DFT results

Formula  Space group  Case  Theory  V/N [Å3/atom]
CrNb<sub>11</sub>N<sub>6</sub>  Cm, #8  -  r²SCAN  13.2
BaCaSn<sub>2</sub>Sb<sub>4</sub>  P2<sub>1</sub>/m, #11  -  r²SCAN  33.5
CrFe3As3  Pnma  -  r2SCAN+rVV10  14.9
NbSe (niobium monoselenide)  P2<sub>1</sub>/m, #11  non-spin-polarized  r2SCAN+rVV10  21.1